crystal	symmetry	system	theory	remark	result	experiment
NaPd2	Fd-3m	-	r2SCAN meta-GGA	-	mean density of states in a window of roughly ±0.2 eV centred on EF 0.485 states/eV per atom; isotropically averaged Drude plasma energy 5.079 eV; bulk resistivity × MFP, directional mean 11.84 10⁻¹⁶ Ω m²	-
TiMoS2Te2	P3m1, No. 156	-	r²SCAN+D3(BJ)	-	volume per atom 22 Å³ per atom	-
LaRu	Pm-3m, No. 221	-	DFT (PBEsol)	without LO-TO splitting	highest phonon wavenumber at q = 0 (without LO–TO splitting) 102 cm^-1	-
LaYNi2	Pm, No. 6	-	DFT-LDA	-	mean density of states in a window of roughly ±0.4 eV centred on EF 0.791 states/eV per atom	-
Ag4SiGeSe6	Cm, No. 8	-	r2SCAN meta-GGA	-	volume per atom 25 Å³ per atom	-
Pb3GeO8	R-3, No. 148	lattice fixed to that of Sn3GeO8	r2SCAN meta-GGA	-	computed bandgap 0.5 eV	-
GaN	P42/mnm	at 8 GPa	TASK	-	computed bandgap 3.3 eV	GaN (2H, P63mc) at ambient pressure: band gap = 3.39 eV (300 K)
L12 Au3Cu	-	-4.5% [111] uniaxial strain	EAM (force field)	without LO-TO splitting	highest phonon wavenumber at q = 0 (without LO–TO splitting) 193 cm^-1	-
ZnHgO2	C2/c, No. 15	(001) in-plane biaxial strain of -1.5%	optPBE-vdW	-	computed minimum vertical band gap 0.738 eV	-
indium metal (In)	R-3m, No. 166	-	r2SCAN meta-GGA	-	mean density of states in a window of roughly ±0.4 eV centred on EF 0.382 states/eV per atom	-
Y2ScInO	P4/mmm, No. 123	-	r²SCAN+rVV10	-	volume per atom 20 Å³ per atom	-
In3AsSb2	P3m1, No. 156	-	PET-OMAD-S (machine-learned potential)	-	modulus of rigidity (Hill average) 21.31 GPa; VRH-averaged elastic modulus E 55.16 GPa; C11 76.73 GPa; C12 29.60 GPa; C13 26.63 GPa; C33 83.55 GPa	-